rev-vdW-DF2 gives a 6-atom Ag cluster on α-cristobalite SiO2(101) with 4.9 single silanols per nm² (unreacted with the surface) (remark: the same calculation in r2SCAN+rVV10 missed its lab check; the flat form isn't level) an energy of the heaped or upright form less the flat-lying form of -0.05 eV.
r2SCAN predicts that a defect pair of magnesium replacing zinc and an oxygen self-interstitial (Mg_Zn–O_i) in indium gallium zinc oxide InGaZnO4 [P2/m, no. 10] (ordered cation sublattice, most stable configuration taken separately for each charge state) (remark: not checked against measurements) has a trace of the relaxation volume tensor for q = +1, EF at the VBM of 10.3 Å³ and an Ω_rel for q = +1 with EF at the conduction-band minimum of 13.5 Å³.
PBEsol ΔSCF on r²SCAN+rVV10 geometries predicts that a surface Hf atom (bonded to 6 O, and to F of the adsorbate; 3.1 Å below the adsorbate-free surface's top heavy atom) beside intact adsorbed WF6 on amorphous HfO2 with 6.7 OH per nm² (coverage 0.84 per nm²) (remark: its lab check passed, but had no case like this; one small patch, and a learned potential made the glass; partly dissociated, with a bond stretched by over 18%; a bond of the surface opens; less sure for a transition metal in a compound) has a Hf 4f7/2 chemical shift referenced to the substrate's own Hf 4f7/2 line of 0.67 eV.